Calculated properties

| Formula | Space group | System | Method | Remark | Result |
|---|---|---|---|---|---|
| niobium selenide Nb3Se2 | #139 | - | r²SCAN+D3(BJ) | - | density of states N(E) averaged over approximately EF ± 0.2 eV 0.395 states/eV per atom |
| intermetallic Fe2Ir5Ni2(100) | #12 | 10.5 Å thick film | LDA | not the ground state | density of states N(E) averaged over approximately EF ± 0.2 eV 1.581 states/eV per atom; spin polarization ratio near the Fermi energy -1.01 %; largest on-site spin moment 2.861 μB |
| Mn2AlSi | - | (100) film, about 8 Å thick (on the ordered crystal's own axes), with Ga for the outermost Al | r2SCAN | - | density of states N(E) averaged over approximately EF ± 0.2 eV 0.337 states/eV per atom; spin polarization ratio near the Fermi energy -52.58 %; largest on-site spin moment 3.532 μB |
| niobium iron germanide NbFeGe | #62 | (010)-oriented surface, 5.7 Å thick film | HSE12s | - | density of states N(E) averaged over approximately EF ± 0.2 eV 0.661 states/eV per atom |
| ytterbium copper arsenide YbCuAs2 | #129 | - | HSE06 | - | density of states N(E) averaged over approximately EF ± 0.2 eV 0.456 states/eV per atom |
| Rh2NiSn | Fm-3m | (110) surface, 8.6 Å film | LDA | - | density of states N(E) averaged over approximately EF ± 0.2 eV 1.420 states/eV per atom; spin polarization ratio near the Fermi energy -41.39 %; largest on-site spin moment 0.585 μB |
| intermetallic Pd4Au5 | - | (100) surface slab, t_film ≈ 8 Å, surface ∥ parent {110}_cubic | WC | - | density of states N(E) averaged over approximately EF ± 0.2 eV 0.925 states/eV per atom |
| intermetallic AgInSn3(001) | #12 | 5.8 Å thick film | LDA | doubtful | density of states N(E) averaged over approximately EF ± 0.2 eV 0.404 states/eV per atom |
| intermetallic TiNbMnRu(110) | #216 | 4.3 Å thick film | LDA | - | density of states N(E) averaged over approximately EF ± 0.2 eV 1.310 states/eV per atom; spin polarization ratio near the Fermi energy -22.35 %; largest on-site spin moment 2.306 μB |
| intermetallic Zr4NbPd3(110) | #123 | 4.8 Å thick film | r2SCAN | - | density of states N(E) averaged over approximately EF ± 0.2 eV 1.206 states/eV per atom |
| PdAu2Sn4 | C2/m | (110) surface, 7.8 Å film | PBEsol | - | density of states N(E) averaged over approximately EF ± 0.2 eV 0.453 states/eV per atom |
| TaPtS2Se2 | #8 | ultrathin sheet, 3L | HSE12s | - | density of states N(E) averaged over approximately EF ± 0.2 eV 0.506 states/eV per atom |
| HfPd4In3 | I4/mmm | (100) surface, 11.6 Å film | PBEsol | - | density of states N(E) averaged over approximately EF ± 0.2 eV 0.423 states/eV per atom |
| titanium nickel phosphide TiNi4P2 | #136 | (001)-oriented surface, 8.8 Å thick film | HISS | - | density of states N(E) averaged over approximately EF ± 0.2 eV 0.462 states/eV per atom |
| titanium tantalum oxide TiTaO4 | #13 | (001)-oriented surface, 5.0 Å thick film | optB88-vdW | - | density of states N(E) averaged over approximately EF ± 0.2 eV 0.371 states/eV per atom; spin polarization ratio near the Fermi energy 16.64 %; largest on-site spin moment 0.421 μB |
| CaCu2Si | R-3m | (11-20) surface, 8.1 Å film | LDA | - | density of states N(E) averaged over approximately EF ± 0.2 eV 0.396 states/eV per atom |
| intermetallic SrCa2Zn3(101) | #123 | 10.5 Å thick film | r2SCAN | - | density of states N(E) averaged over approximately EF ± 0.2 eV 0.543 states/eV per atom |
| intermetallic SrCaAg(110) | #12 | 12.1 Å thick film | HSE06 | - | density of states N(E) averaged over approximately EF ± 0.2 eV 0.653 states/eV per atom |
| intermetallic BaMg3(110) | #225 | 22.0 Å thick film | r2SCAN | - | density of states N(E) averaged over approximately EF ± 0.2 eV 0.676 states/eV per atom |
| intermetallic MnAu2Ag(100) | #119 | 4.0 Å thick film | TASK | doubtful | density of states N(E) averaged over approximately EF ± 0.2 eV 0.335 states/eV per atom; spin polarization ratio near the Fermi energy 1.00 % |
| intermetallic RhZn(110) | #221 | 10.5 Å thick film | HSE06 | doubtful: the k-mesh, or the interpolation on it, may be too coarse | density of states N(E) averaged over approximately EF ± 0.2 eV 0.380 states/eV per atom |
| Pt2Al | Pnma | (100) surface, 8.1 Å film | r²SCAN+SOC | - | density of states N(E) averaged over approximately EF ± 0.2 eV 0.416 states/eV per atom |
| intermetallic HfPtPdCu(100) | #119 | 9.9 Å thick film | r²SCAN+SOC | - | density of states N(E) averaged over approximately EF ± 0.2 eV 0.646 states/eV per atom |
| intermetallic Pd3Ag2Sn(010) | #65 | 18.4 Å thick film | PBEsol | - | density of states N(E) averaged over approximately EF ± 0.2 eV 0.251 states/eV per atom |